Li3FeN2 (space group Ibam), +2.4% uniaxial strain along [010], other dimensions held / PET-OMat-S (machine-learned potential) / ΔE vs. the undeformed cell 3.422 meV per atom / stress along the uniaxial loading direction (positive for tension) 4.936 GPa
Tl2ClBr (space group P4/mmm) / PBE / direction-averaged hole mass mh (harmonic mean) 0.438 m_0
In3GaTe2Se2 (space group P3m1), biaxial ε∥ = -0.8%, (0001) plane / PBE+D3(BJ) / average volume per atom 30.4 Å3/atom
HgZnTe2 (space group R3m), biaxial ε∥ = +1.2%, (0001) plane / Stillinger-Weber (force field) / average volume per atom 31.3 Å3/atom
4H-SiC (space group P63mc), +4.5% biaxial strain in the (0001) plane / PBEsol / ΔE vs. the undeformed cell 70.46 meV per atom / average in-plane stress (tensile positive) 22.12 GPa
Mg2SSe (space group P-4m2), biaxial ε∥ = +3.6%, (001) plane / LDA / ΔE vs. the undeformed cell 7.128 meV per atom / average in-plane stress (tensile positive) 1.298 GPa
Co3Ni2Si10 (space group C2/m) / PBEsol / average volume per atom 12.6 Å3/atom
Ga6P4SbAs (space group Pm), biaxial ε∥ = -3.6%, (001) plane / GFN1-xTB (tight binding) / average volume per atom 22.5 Å3/atom
SnGe3SSe3 (space group Pm), at 2 GPa / LDA / direction-averaged hole mass mh (harmonic mean) 0.275 m_0
NbMoN2 (space group P-3m1), lattice parameters set to VMoN2 values / PBEsol / calculated bandgap energy 0.00 eV
AuCu3OS (space group R3m) / PBE+U+D3 (remark: doubtful: it relaxed to a cell whose proportions differ from the given one's by over 8%; without LO-TO splitting) / top zone-centre optical mode 596 1/cm
CaMgNH (space group I-4m2) / PBE+rVV10L / direction-averaged hole mass mh (harmonic mean) 1.034 m_0